Simulation summary

Task: estimate the r2SCAN+rVV10 result for one He atom in amorphous Y2O3 (at one cell's lowest site, centred 2.46 Å from the nearest atom of the undisturbed glass, closest contact He to O 2.59 Å) (remark: not checked against measurements; a learned potential made the glass).
Answer: insertion energy (from the gas phase, negative when bound) 0.14 eV and vibrational zero-point contribution to the solution energy E$_{sol}$ 0.04 eV

Task: estimate the r2SCAN+rVV10 on rescaled r2SCAN geometries result for F$_{\mathrm{i}}$ in RuTi [No. 221] (most favorable position, F surrounded by 2 Ru and 4 Ti atoms, with respect to F in gaseous F$_{2}$) (remark: not checked against measurements).
Answer: energy of solution ΔE$_{sol}$ (ZPE not included) 0.60 eV and solution energy including r2SCAN zero-point energy 0.62 eV